Compound & Symmetry & System & observed & Method & Remark & net spin moment [Bohr magnetons per atom] \\
\hline
Ni$_2$Sn$_3$O$_8$ & No. 5 & - & - & r2SCAN meta-GGA & - & 0.00 \\
NiAs-type CrTe & P63/mmc & - & saturation moment per atom = 1.2 μB (hexagonal pyrrhotite structure, 0 K) & WC & not the ground state & 0.00 \\
RhFe & Pm-3m & on the lattice of CoFe & unstrained RhFe (CsCl-type, Pm-3m): saturation moment per atom = 1.85 μB (polycrystal, 52.0 at.% Rh; high-temperature ferromagnetic phase, extrapolated to 0 K, magnetization) & SCAN & - & 2.12 \\
TaCrMoC$_3$ & No. 156 & - & - & DFT (PBE) & - & 0.28 \\
RuNbO$_4$ & No. 65 & - & - & DFT-LDA & - & 0.00 \\
SrCeAlO4 & I4mm & - & - & LDA+U & - & 0.14 \\
Fe$_2$NO$_5$ & No. 141 & - & - & DFT (PBEsol) & - & 0.00 \\
Mn$_3$Pd & No. 187 & - & - & revPBE & doubtful & 0.41 \\